1. orthorhombic Ti4N3 (Cmmm): r2SCAN mean Bader basin volume (Ti) 10.2 Å³, mean Bader basin volume (N) 11.4 Å³
2. tetragonal Sr2AgGa3Al4 (P-4m2): r2SCAN mean Bader basin volume (Sr) 19.2 Å³, mean Bader basin volume (Ag) 27.0 Å³, mean Bader basin volume (Ga) 29.3 Å³, mean Bader basin volume (Al) 14.7 Å³
3. monoclinic Ba2MgGa3 (Cm): r2SCAN mean Bader basin volume (Ba) 29.1 Å³, mean Bader basin volume (Mg) 11.5 Å³, mean Bader basin volume (Ga) 32.1 Å³
4. orthorhombic Y3Cu4Ga4 (Immm): r2SCAN mean Bader basin volume (Y) 15.7 Å³, mean Bader basin volume (Cu) 16.7 Å³, mean Bader basin volume (Ga) 20.8 Å³